DFT results

formula; symmetry; case; method; remark; result
α-quartz SiO2(10-10) with 7.6 vicinal silanols per nm²; -; "N atom (in C5H16NSi, which has no bond to the surface; bonded to H, 2 C and Si; donating an H bond to O) of reacted SiMe3(NMe2) (turned into C5H16NSi (with H from the slab, with no bond to the surface)), coverage 0.76 per nm²"; HSE06 ΔSCF on r²SCAN+rVV10 geometries; "not checked against measurements; other products may be lower"; N 1s core-level shift (CLS) from the N site with 2 C and one Si as nearest neighbors in an isolated DMATMS molecule 2.60 eV
SiO2 on Si3N4; -; "N atom (bonded to 3 Si at 1.72 to 1.91 Å; 1.9 Å from the defect's centre; 5.0 Å into the amorphous Si3N4 from the other interface) at a Si dangling bond (backed by three N) (charge -1; 6.9 Å into the amorphous Si3N4 from the interface) in a stack"; PBEsol ΔSCF on HSE06 geometries; "atoms' shifts narrowly missed their lab check; one small model of the interface"; "core-level shift (CLS) of N 1s from its mean binding energy inside the pristine (defect-free) amorphous Si3N4 -1.10 eV; initial-state contribution to the N 1s core-level shift relative to the mean line position inside defect-free amorphous Si3N4 -0.78 eV; final-state shift ΔE_FS(N 1s) vs. the mean line inside a-Si3N4 without the defect -0.32 eV"
amorphous Al2O3 with 7.2 OH groups/nm²; -; "N atom (bonded to 2 H and C, and to Al of the surface; donating an H bond to O) of intact adsorbed (3-aminopropyl)triethoxysilane, adsorption density 0.45 nm⁻²"; PBEsol ΔSCF on r²SCAN+rVV10 geometries; "not checked against measurements; one small patch, and a learned potential made the glass; the surface is metastable, as it has a lower form"; core-level N 1s binding-energy shift (relative to N bonded to 2 H and C in gaseous APTES) 0.59 eV
O(2×2)/Ru(0001) surface with hcp-site O at 1/4 ML coverage; -; N atom (bonded to 2 C and Si, and to Ru of the surface) of intact adsorbed SiH2(NEt2)2, adsorption density 0.57 nm⁻²; RPBE ΔSCF on r²SCAN+rVV10 geometries; "not checked against measurements; partly dissociated, with a bond stretched by over 18%; at best metastable, as a reacted form is lower; a bond of the surface opens"; core-level N 1s binding-energy shift (relative to N bonded to 2 C and Si in gaseous SiH2(NEt2)2, after adding the adsorbate-free surface's work function) 0.10 eV
amorphous HfO2 with 6.7 OH groups/nm²; -; N atom (bonded to 2 H and C, and to Hf of the surface) of intact adsorbed tBuNH2, adsorption density 0.84 nm⁻²; HSE06 ΔSCF on r²SCAN+rVV10 geometries; "not checked against measurements; one small patch, and a learned potential made the glass"; core-level N 1s binding-energy shift (relative to N bonded to 2 H and C in gaseous tBuNH2) -0.28 eV
indium phosphide (InP); -; N-O pair (N_P–O_P), charge -1, atom: N with 4 In at 2.20 to 2.34 Å, part of the defect; PBEsol ΔSCF on r²SCAN geometries; "such values missed their lab check; one k-point can split like atoms by about 0.3 eV"; N 1s core-level binding energy shift relative to substitutional N on the P site in charge state 0 -0.64 eV
Mo(110)-(2×1) with 0.5 ML of O in threefold hollow sites; -; "N atom (in C3H8N; bonded to 2 C, and to 2 Mo of the surface) of reacted Hf(NEtMe)4 (split into C9H24HfN3 (on Mo and O) and C3H8N (on Mo)), adsorption density 0.55 nm⁻²"; RPBE ΔSCF on r²SCAN+rVV10 geometries; "not checked against measurements; other products may be lower"; core-level N 1s binding-energy shift (relative to N bonded to 2 C and Hf in gaseous Hf(NEtMe)4, after adding the adsorbate-free surface's work function) 0.37 eV
pristine β-Si3N4(10-10); -; "N atom (in C6H17HfN3; bonded to 2 C and Hf, and to Si of the surface) of reacted Hf(NMe2)4 (split into C6H17HfN3 (on N and Si), H (on N) and C2H6N (on Si)), adsorption density 0.76 nm⁻²"; PBEsol ΔSCF on r²SCAN+rVV10 geometries; "not checked against measurements; other products may be lower"; N 1s binding energy shift relative to N bonded to 2 C and one Hf in gas-phase TDMAH 2.73 eV
Al2O3/GaN(0001) interface; -; "N atom (bonded to 4 Ga at 1.90 to 2.00 Å; 2.5 Å from the defect's centre; 1.6 Å into the GaN from the interface at the Ga face (0001) of GaN) at interstitial H (charge -1; 0.1 Å into the amorphous Al2O3 from the interface at the Ga face (0001) of GaN) in a stack"; r²SCAN ΔSCF on HSE06 geometries; "atoms' shifts narrowly missed their lab check; one small model of the interface; the glass has partly ordered"; N 1s core-level shift relative to the same atom in the defect-free structure -0.95 eV
Si3N4/Si(111) interface; -; "N atom (bonded to 1 H at 1.01 Å and 2 Si at 1.69 to 1.73 Å; 3.2 Å from the defect's centre; 5.0 Å into the amorphous Si3N4 from the other interface) at an N vacancy (charge 0; spin moment 1 μB; 4.2 Å into the amorphous Si3N4 from the interface) in a stack"; HSE06 ΔSCF; "atoms' shifts narrowly missed their lab check; one small model of the interface; the mean of any spin-split line; atoms move off their sites"; core-level shift (CLS) of N 1s from its mean binding energy inside the pristine (defect-free) amorphous Si3N4 0.04 eV
rhombohedral lanthanum aluminate; R-3c, #167; N-vacancy pair (N_O–V_O), charge +3, atom: N with 1 O at 1.64 Å, 2 Al at 1.87 to 2.21 Å and 4 La at 2.61 to 3.00 Å, part of the defect; r²SCAN ΔSCF; such values missed their lab check; "N 1s core-level binding energy shift relative to substitutional N on the O site in charge state -1 3.82 eV; initial-state N 1s binding-energy shift with respect to the N_O defect with charge -1 3.68 eV; N 1s XPS shift due to final-state effects (referenced to nitrogen substituting for oxygen in the -1 charge state) 0.14 eV"
bare AlN(10-10); -; "N atom (in C10H24N3W; bonded to C and W) of reacted W(NtBu)2(NMe2)2 (split into C10H24N3W (on Al and N) and C2H6N (on Al)), coverage 0.59 per nm²"; r²SCAN ΔSCF on r²SCAN+rVV10 geometries; "not checked against measurements; other products may be lower"; "core-level N 1s binding-energy shift (relative to N bonded to C and W in gaseous W(NtBu)2(NMe2)2) 0.95 eV; initial-state part of the N 1s shift (relative to N bonded to C and W in gaseous W(NtBu)2(NMe2)2) 2.04 eV; final-state (screening) part of the N 1s shift (relative to N bonded to C and W in gaseous W(NtBu)2(NMe2)2) -1.09 eV"
pseudomorphic Al0.25Ga0.75N on GaN(0001); -; "N atom (bonded to 4 Ga at 1.91 to 1.97 Å; 2.4 Å from the defect's centre; 0.9 Å into the Al0.25Ga0.75N from the interface at the Ga face (0001) of GaN) at interstitial H (charge -1; 2.3 Å into the Al0.25Ga0.75N from the interface at the Ga face (0001) of GaN) in a stack"; r²SCAN ΔSCF on HSE06 geometries; "atoms' shifts narrowly missed their lab check; one small model of the interface; the alloy is an ordered stand-in; includes this model's interface dipole"; E_B(N 1s) − ⟨E_B⟩(N 1s inside defect-free GaN) -0.71 eV
clean NiAl(110) surface; -; N atom (bonded to 2 C and Hf, and to Al of the surface) of intact adsorbed HfCp(NMe2)3, adsorption density 1.08 nm⁻²; PBEsol ΔSCF on r²SCAN+rVV10 geometries; "not checked against measurements; the hole is probably overscreened in this small cell"; core-level N 1s binding-energy shift (relative to N bonded to 2 C and Hf in gaseous HfCp(NMe2)3, a mean over 3 such atoms, after adding the adsorbate-free surface's work function) 0.68 eV
gallium nitride (GaN); -; Sc-Be pair (Sc_Ga–Be_i), charge +2, atom: N with 1 Be at 1.63 Å, 3 Ga at 2.02 to 2.03 Å and 1 Sc at 2.16 Å, 1.6 Å from the defect; r²SCAN ΔSCF; such values missed their lab check; "ΔBE(N 1s) vs. defect-free bulk 1.15 eV; N 1s BE shift due to initial-state effects, relative to the perfect lattice 1.06 eV; core-hole screening component of the nitrogen 1s XPS chemical shift vs. the defect-free crystal 0.09 eV"
Si3N4/Al0.25Ga0.75N (polar faces); -; "N atom (bonded to 3 Si at 1.70 to 1.77 Å; 5.2 Å from the defect's centre; 4.0 Å into the amorphous Si3N4 from the interface at the metal face (0001) of Al0.25Ga0.75N) at an N vacancy (charge -1; 1.2 Å into the amorphous Si3N4 from the interface at the metal face (0001) of Al0.25Ga0.75N) in a stack"; PBEsol ΔSCF on HSE06 geometries; "atoms' shifts narrowly missed their lab check; one small model of the interface; includes this model's interface dipole"; "E_B(N 1s) − ⟨E_B⟩(N 1s inside defect-free Al0.25Ga0.75N) -0.20 eV; initial-state contribution to the N 1s core-level shift relative to the mean line position inside defect-free Al0.25Ga0.75N -0.94 eV; core-hole relaxation part of the N 1s chemical shift with respect to the mean line inside the defect-free Al0.25Ga0.75N 0.74 eV"
(001)-oriented anatase TiO2 after surface hydroxylation (4.7 × 10¹⁴ terminal OH groups/cm²); -; N atom (bonded to 2 H and C, and to Ti of the surface) of intact adsorbed BuNH2, adsorption density 0.78 nm⁻²; PBEsol ΔSCF on r²SCAN+rVV10 geometries; "not checked against measurements; the real surface's full reconstruction is left out; at best metastable, as a reacted form is lower"; core-level N 1s binding-energy shift (relative to N bonded to 2 H and C in gaseous BuNH2) 0.49 eV
gaseous methyl isocyanide (CNMe); -; N atom (bonded to 2 C), molecule in vacuo; all-electron r²SCAN ΔSCF on r²SCAN+rVV10 geometries; -; N 1s chemical shift referenced to the nitrogen atom bonded to 3 H in the free NH3 molecule 1.14 eV
p(2×2) asymmetric-dimer reconstruction of clean Si(100); -; N atom (bonded to 2 C and Hf) of intact adsorbed HfCp(NMe2)3, adsorption density 0.85 nm⁻²; HSE06 ΔSCF on r²SCAN+rVV10 geometries; "not checked against measurements; partly dissociated, with a bond stretched by over 18%"; N 1s CLS referenced to N bonded to 2 C and Hf in free CpHf(NMe2)3, average of 3 like atoms 0.43 eV
Si3N4/GaN (polar faces); -; "N atom (bonded to 1 N at 1.52 Å, 2 Si at 1.90 to 1.92 Å and 1 Ga at 2.14 Å; 0.0 Å from the defect's centre; 1.4 Å into the amorphous Si3N4 from the interface at the Ga face (0001) of GaN) at an N dangling bond (backed by two Si and one Ga) (charge +1; 1.4 Å into the amorphous Si3N4 from the interface at the Ga face (0001) of GaN) in a stack"; HSE06 ΔSCF; "atoms' shifts narrowly missed their lab check; one small model of the interface"; N 1s core-level shift relative to the same atom in the defect-free structure 1.94 eV
pristine palladium (111) substrate; -; "N atom (in C2H6N; bonded to 2 C, and to 2 Pd of the surface) of the adsorbed product of the step Ti(NMe2)4 → Ti(NMe2)3* + NMe2*, adsorption density 0.95 nm⁻²"; RPBE ΔSCF on r²SCAN+rVV10 geometries; "not checked against measurements; the product may have lower forms"; N 1s BE shift vs. N bonded to 2 C and Ti in Ti(NMe2)4(g) (adsorbate-free surface WF added) 0.22 eV
amorphous Ta2O5 with 4.7 OH groups/nm²; -; "N atom (in C6H18N3Ta; bonded to 2 C and Ta; one of 3 alike) of the adsorbed product of the step O-H* + O-Ta(NMe2)4* → (O)2Ta(NMe2)3* + HNMe2 (earlier: Ta(NMe2)5 binds at O-H and loses NMe2 as HNMe2), adsorption density 0.79 nm⁻²"; r²SCAN ΔSCF on r²SCAN+rVV10 geometries; "not checked against measurements; one small patch, and a learned potential made the glass; the surface is metastable, as it has a lower form; the product may have lower forms"; "ΔBE(N 1s) referenced to N with 2 C neighbors and one Ta neighbor in gaseous Ta(NMe2)5, 5-atom average 0.75 eV; initial-state component of the N 1s core-level shift (CLS) with respect to N bonded to 2 C and Ta in the free Ta(NMe2)5 molecule, averaged over the 5 such atoms 1.56 eV; screening contribution to the N 1s binding-energy shift relative to N bonded to 2 C and Ta in pentakis(dimethylamido)tantalum vapour, averaged over 5 such atoms -0.81 eV"
hydroxyl-terminated wurtzite ZnO(0001) with bridging OH at a surface density of 5.6 nm⁻²; -; "N atom (in C4H13N2OSn; bonded to 2 C and Sn, and to Zn of the surface) of the adsorbed product of the step O-Sn(NMe2)3* + H2O → O-Sn(NMe2)2(OH)* + HNMe2 (earlier: Sn(NMe2)4 binds at O-H and loses NMe2 as HNMe2), adsorption density 0.92 nm⁻²"; PBEsol ΔSCF on r²SCAN+rVV10 geometries; "not checked against measurements; the slab has an unscreened polarization field; the product may have lower forms"; shift in N 1s binding energy from that of N bonded to 2 C and Sn in tetrakis(dimethylamido)tin(IV) vapour -1.91 eV
monoclinic ZrO2; P21/c; N on O's site next to Ta on Zr's site, charge 0, on the O site with 4 Zr at 2.15 to 2.27 Å, atom: N with 1 Ta at 1.98 Å, 3 Zr at 2.18 to 2.29 Å and 1 O at 2.57 Å, part of the defect; r²SCAN ΔSCF; such values missed their lab check; "N 1s core-level binding energy shift relative to substitutional N on the O site in charge state -1 0.54 eV; initial-state N 1s binding-energy shift with respect to the N_O defect with charge -1 0.56 eV; N 1s XPS shift due to final-state effects (referenced to nitrogen substituting for oxygen in the -1 charge state) -0.02 eV"
A-lanthanum oxide; -; N-Zr pair (N_O–Zr_La), charge 0, on the O site with 4 La at 2.37 to 2.45 Å, atom: N with 1 Zr at 1.97 Å and 3 La at 2.39 Å, part of the defect; PBEsol ΔSCF on r²SCAN geometries; such values missed their lab check; N 1s core-level binding energy shift relative to substitutional N on the O site in charge state -1 0.78 eV
zirconium silicate (ZrSiO4); I41/amd, #141; N-vacancy pair (N_O–V_O), charge +3, atom: N with 1 O at 1.56 Å, 1 Si at 1.81 Å and 2 Zr at 2.25 to 2.38 Å, part of the defect; r²SCAN ΔSCF; such values missed their lab check; "N 1s core-level binding energy shift relative to substitutional N on the O site in charge state -1 5.09 eV; initial-state N 1s binding-energy shift with respect to the N_O defect with charge -1 4.87 eV; N 1s XPS shift due to final-state effects (referenced to nitrogen substituting for oxygen in the -1 charge state) 0.22 eV"